First-principles data

1. AlAs, [111] axis strained uniaxially by +0.75%: DFT (PBEsol) (remark: doubtful: the result may have an error that comes from the set-up or the analysis) effective mass of electrons 0.31 m_0; vs experiment: unstrained AlAs (F-43m): electron mass = 0.71 m_e (low temperature)
2. B1 RbI, under 4.5 GPa: rSCAN effective mass of electrons 0.47 m_0; vs experiment: RbI (Fm-3m) at ambient pressure: electron mass = 0.72 m_e (polaron mass, cyclotron resonance)
3. SrFe₂ZrO₆ (R32): rigid-ion Morse (force field) (remark: without LO-TO splitting) highest phonon wavenumber at q = 0 (without LO–TO splitting) 848 cm⁻¹
4. Mg3ZnO4 (C2/m), +0.5% biaxial strain in the (001) plane: DFT (PBE) lattice constant a 10.06 Å, lattice parameter b 3.037 Å, c 5.214 Å, D_calc 4.286 g cm⁻³, average distance from each atom to its closest neighbor 2.121 Å, shortest Mg–X distance (X in the first shell) 2.111 Å
5. VTiTaC₃ (I4mm), biaxially strained by -0.8% in the (001) plane: DFT (PBE) density of states within about 0.2 eV of the Fermi energy 0.432 states/eV per atom, strain energy per atom 2.836 meV atom⁻¹, avg. in-plane stress (+ = tension) -5.829 GPa
6. BaSrHfTiO₆ (Pmmm): PBE0+D3(BJ) theoretical electronic band gap 4.70 eV
7. TaNbAsP (Imm2), under uniaxial strain of +2% in the [100] direction, other dimensions fixed: PET-OMat-S (machine-learned potential) strain energy per atom 5.975 meV atom⁻¹, tension-positive uniaxial stress 5.620 GPa
8. wurtzite InSb: PET-OMat-S (machine-learned potential) min. optical phonon freq. at Γ (imag. as negative) 30.61 cm⁻¹